rucklidgeite (PbBi2Te4) (space group R-3m) / r²SCAN+rVV10 / formation enthalpy -0.3 eV per atom; vs measured: formation enthalpy -168.5 kJ/mol (298 K)
NaCu3Co4O12 (space group Im-3) / r²SCANh / formation enthalpy -1.0 eV per atom